Pu3CSb (Pm-3m) by r²SCAN → abs(m_spin) on Pu (SOC) 4.41 μB, abs(m_spin) on C (SOC) 0.41 μB, abs(m_spin) on Sb (SOC) 0.16 μB, total spin moment M_spin with spin–orbit coupling (SOC) 16.15 μB per formula unit
SnV4Se8 (F-43m) by r²SCAN → abs(m_spin) on V (SOC) 1.84 μB, total spin moment M_spin with spin–orbit coupling (SOC) 7.72 μB per formula unit
AmO2F2 (R-3m) by r²SCAN+rVV10 → abs(m_spin) on Am (SOC) 2.43 μB, abs(m_spin) on O (SOC) 0.16 μB
TlCuOsO5 (C2/c) by r²SCAN+U → abs(m_spin) on Cu (SOC) 0.37 μB